formula & symmetry & functional & mass per unit volume [g/cm³] & formation energy with respect to competing phases [meV atom⁻¹] & atomisation energy per atom [eV per atom] \\
\hline
LiCrTiS4 & No. 10 & r2SCAN+rVV10 & 3.18 & 0 & 4.62 \\